First-principles data

Within HSE, the (110) surface of Rb2KOCl in Cmcm (3.9 Å film) is found to have an ionization energy of 2.7 eV. A neutral tellurium monovacancy (v_Te) (site 4 of 5) in VMo3S3Te5 in #1 (24-atom cell, μi = μi(pure element)) was studied in rVV10 (remark: doubtful: it relaxed to a cell whose proportions differ from the given one's by over 8%), where its formation energy E_f equals 1.7 eV. A (010) slab of AgPt5Ca6 (approx. thickness: 7 Å, orientation: {110} (parent cubic basis), substitution: Sr for outermost Ca) was studied in HSE (remark: doubtful), where its work function Φ equals 2.4 eV. Within GGA-PBEsol, a lithium-for-gold substitution (Li_Au) in AuNiPd2 in #123 (1 in every 8 substituted) (remark: doubtful: the average over energy may be far from the value at the Fermi level itself, and can even change the other way) is found to have an electron spin polarization in an energy window around EF of -48.31 %.